DFT results

substrate-free film of 10 cation planes cut parallel to (110) from a halite-type AlN crystal (Fm-3m), 2×2 lateral supercell (A = 46 Å²), top and bottom surfaces each carrying 5 H2O
functional: r2SCAN+rVV10
remark: not checked against measurements
surface stress component parallel to the 5.70 Å lattice vector (positive = tensile): -1.90 N/m
surface stress ⊥ 5.70 Å cell edge (+ tensile, − compressive): 3.27 N/m
absolute off-diagonal component of the surface stress tensor, with one axis along the 5.70 Å cell edge: 0.01 N/m